Computed values

DFT (PBE) run on NaMnO2 in C2/m, on the lattice of NaNiO2 finished: mean distance to the nearest neighbour = 2.023 Å, mean distance from the Mn site to its 4 nearest neighbours = 1.931 Å
MACE-MPA-0 (machine-learned potential) run on LaN3O6 in R3m, -3.6% biaxial strain parallel to (0001) (remark: doubtful: it relaxed to a cell whose proportions differ from the given one's by over 8%) finished: volume = 13.5 Å³ per atom
r2SCAN+D3(BJ) run on AsCl3 in P212121 finished: electron effective mass = 1.06 electron masses
r2SCAN+D3(BJ) run on GeC in P63/mmc finished: lattice constant a = 3.212 Å, lattice constant c = 7.244 Å, density = 4.344 g/cm³, mean distance to the nearest neighbour = 1.854 Å, shortest distance from Ge to its first shell of neighbours = 1.854 Å, longest distance from Ge to its first shell of neighbours = 1.854 Å